DFT results

Within r2SCANh, CsAgO2 (C2/c) (on the lattice of RbAgO2) is found to have a calculated minimum direct band gap of 2.595 eV.

LiRh3Ca2 (R-3m) was studied in HSE, where its vt (polycrystal) equals 2.453 km s⁻¹ and its θD from elastic constants equals 311.8 K.

Sn3ZrTe7Se (Pm) was studied in HSE (remark: doubtful: it includes the strain energy of another functional's geometry), where its formation energy equals -0.29 eV/atom.

SnHg2SiAs4 (I-42m) was studied in AM05, where its density of electronic states g(E) within roughly 0.2 eV on either side of the Fermi level equals 0.129 states/eV per atom.